Computed values

With rVV10, we obtain for C4H6N4O3S2 (space group P-1) (-1% biaxial strain in the (100) plane) (remark: doubtful) a harmonic mean of the directional hole effective masses of 5.437 mₑ.
With WC, we obtain for ZnPd4Sr2Ge3 (space group P-4m2) (on the lattice of Sr2Pd4ZnSi3) a density of states within about 0.2 eV of the Fermi energy of 0.499 states/eV per atom.
Calculations on SnPt4Zr4GeSi2 (space group Pm) with GGA-PBEsol yield a harmonic mean of the directional hole effective masses of 0.494 mₑ.
With GGA-PBEsol, we obtain for IrTi2WO8 (space group Cmm2) (at 10 GPa) a density of states within about 0.4 eV of the Fermi energy of 0.188 states/eV per atom.
Calculations on Ba4Ta2O9 (space group P63/m) (+2.4% uniaxial strain along [1-100], other dimensions held) with SevenNet-l3i5 (machine-learned potential) yield an E_strain of 4.156 meV/atom and a σ (uniaxial, tension positive) of 2.977 GPa.
Calculations on CsFeI3 (space group P63/mmc) (spins ferromagnetic) with WC yield a density of states within about 0.2 eV of the Fermi energy of 1.232 states/eV per atom, a spin polarization P close to the Fermi level of -100 % and a largest atomic spin magnetic moment of 3.447 μ_B.
Calculations on PbCoNb (space group P-62m) with r²SCAN yield a density of states within about 0.2 eV of the Fermi energy of 0.643 states/eV per atom, a spin polarization P close to the Fermi level of 61.46 % and a largest atomic spin magnetic moment of 1.247 μ_B.
With LDA, we obtain for Cd4GeSiO8 (space group P2/m) (+2.4% biaxial strain in the (010) plane) a conduction-band effective mass of 0.15 mₑ.